Simulation summary

KLiRa₇Ni₇C₁₆ [Pm, No. 6] | DFT-r2SCAN | mass density: 5.21 g/cm3 | energy relative to the most stable decomposition products: 43 meV per atom | E_coh per atom: 5.24 eV per atom
MgAlSi10BO24 [P1] | DFT-r2SCAN | ΔE_f: -2.91 eV per atom
Ba₂InSb₂F [P2₁2₁2₁, No. 19] | r²SCAN+rVV10 | ΔE_f: -1.78 eV per atom
Ba₂Sr₄Y₃W₆N₁₈ [C2/m, No. 12] | DFT-r2SCAN | mass density: 7.82 g/cm3 | energy relative to the most stable decomposition products: -2 meV per atom | E_coh per atom: 5.97 eV per atom | DOS at the Fermi level: 0.11 per eV per atom
YIrZn intermetallic [Pnma, No. 62], (001)-oriented surface | DFT-r2SCAN | E_vac − E_F: 2.96 eV
Na2Lu4Si8PN17 [Cm] | DD-r²SCANH with spin-orbit coupling | theoretical band gap E_g: 4.52 eV
GeV₂O₄(OH)₂ [Pnma, No. 62] | r²SCAN+U | volume per atom: 9.6 Å3/atom
Zr₃Cu₄Sn₄ intermetallic [I4̄2m, No. 121] | DFT-r2SCAN | shear modulus: 56 GPa | modulus of elasticity: 141 GPa
rubidium barium oxide (RbBa₄O₄) [I4/m, No. 87] | DFT-r2SCAN | volume per atom: 25.0 Å3/atom
titanium osmium oxide (Ti₅Os₂O₂) [I4/mmm, No. 139] | DFT-r2SCAN | incompressibility: 225 GPa
Y₈Ru₃Pt₂₁ intermetallic [Fm3̄m, No. 225] | DFT-r2SCAN | shear modulus: 79 GPa | modulus of elasticity: 206 GPa
SrLaMgSbO₆ (011) surface [P2₁, No. 4] | DFT-r2SCAN | specific surface energy: 1.42 J m-2
neodymium cobalt germanide (NdCoGe) [P4/nmm, No. 129] | r²SCAN+rVV10 | ΔE_f: -0.62 eV per atom
lithium zinc gallium arsenide (LiZnGa₃As₄) [I222, No. 23] | HSEsol | theoretical E_g^dir: 1.23 eV | theoretical band gap with SOC: 1.13 eV | mass density: 5.23 g/cm3 | energy relative to the most stable decomposition products: 53 meV per atom
indium titanium telluride (InTiTe₂) [R3̄m, No. 166] | r²SCAN+rVV10 | net magnetization: 0.00 Bohr magnetons per atom
indium bromide (InBr) [Cmcm, No. 63], (010)-oriented surface | r²SCAN+rVV10 | IP: 4.42 eV
Sm2ZnNiO6 [P21/c] | the study of doping limits (r²SCAN, against HSE06's band edges) | p-type Fermi level limit above E_v: 1.12 eV | upper limit of the Fermi level under n-type doping, measured down from the CBM: 0.10 eV | minimum of the electron and hole doping limits: 0.10 eV
ThPa₃NbV₄Si₃O₂₈ [P1, No. 1], element: O | DFT-r2SCAN | formation energy of a surface O vacancy: 3.32 eV
indium tungsten nitride (In₂W₃N₆) [P6₃22, No. 182] | DFT-HSE06 | theoretical band gap E_g: 0.00 eV
Hg₉O₂F₁₄ [P3̄, No. 147] | an optimally tuned hybrid (PBE-based) | optimally tuned α_SR: 17.4 % | spread of the Wannier function used for tuning: 1.25 Å²
(CO2)(TeF6) [P-1] | r²SCAN+rVV10 | mass density: 3.35 g/cm3 | energy relative to the most stable decomposition products: 12 meV per atom | E_coh per atom: 4.07 eV per atom
barium gold oxide (BaAu₂O₄) [Cmmm, No. 65] | the study of doping limits (r²SCAN, against HSE06's band edges) | p-type Fermi level limit above E_v: 0.82 eV | upper limit of the Fermi level under n-type doping, measured down from the CBM: -0.08 eV
K2VO3 [Cmce] | DFT-HSE06 | theoretical E_g^dir: 2.80 eV
CdZnTe2 [I-42d], (102) surface | r²SCAN+rVV10 | specific surface energy: 0.40 J m-2